Calculated properties

Crystal	Space group	Case	Theory	Remark	Work function [eV]
Ti3W	Cmcm	(001) surface, 4.4 Å film	r2SCAN+SOC	-	4.06
(010)-oriented TaNi₄Ga surface	C2/m, #12	11.7 Å film	vdW-DF2	-	5.07
Hf2TiTe6	R-3	sheet, 1 layer	r2SCAN+D3(BJ)	doubtful	4.84
(001)-oriented Sc₃Zr₂Co₂ surface	C2/m, #12	7.4 Å film	DFT (PBEsol)	-	2.72
(001)-oriented MgHfSb surface	P4/nmm, #129	7.3 Å film	r2SCAN+SOC	-	3.81
(100)-oriented Ta₂NbWRu₂ surface	Cmmm, #65	6.7 Å film	DFT (PBEsol)	-	4.71
Cr2As	P4/nmm	(100) surface, 10.5 Å film	DFT (LDA)	doubtful	4.66
(100)-oriented Au₂Cu₂SnBi surface	I4mm, #107	8.4 Å film	r2SCAN+rVV10	-	4.50